[HSE06-D3(BJ) on r2SCAN+rVV10 geometries] PtSSe/SnS2 van der Waals bilayer sliding from AbC AcB to AbC BaC stacking, upper PtSSe layer with Se facing SnS2, S facing vacuum and Pt in between, sites lettered from the bottom, anions in capitals, strained to a common lattice (remark: not checked against measurements): change in electrostatic potential difference across the slab (vacuum above minus vacuum below) = -126.1 mV, switchable vertical polarization in 2D (half the absolute difference in areal dipole density between the two states) = 0.558 pC/m
[rev-vdW-DF2] bilayer of GaSe-type Ga2SeTe (Se-Ga-Ga-Te from the bottom) on SnSe2 sliding from AbC AccA to AbC BaaB stacking, sites lettered from the bottom, anions in capitals, strained to a common lattice (remark: not checked against measurements; rough, as the gap is nearly or fully closed): change in electrostatic potential difference across the slab (vacuum above minus vacuum below) = 4.8 mV, switchable vertical polarization in 2D (half the absolute difference in areal dipole density between the two states) = 0.021 pC/m
[r2SCAN+rVV10] antiparallel MgCl2 bilayer undergoing an interlayer translation from the AbC AcB to the AbC BaC registry, sites lettered from the bottom, anions in capitals (remark: not checked against measurements): change in electrostatic potential difference across the slab (vacuum above minus vacuum below) = 19.9 mV, switchable vertical polarization in 2D (half the absolute difference in areal dipole density between the two states) = 0.088 pC/m, binding energy between the layers = 10.94 meV/Å², sliding barrier ΔE = 9.72 meV per unit cell, sliding energy barrier per unit area = 0.860 meV/Å², critical shear stress for interlayer sliding = 209 MPa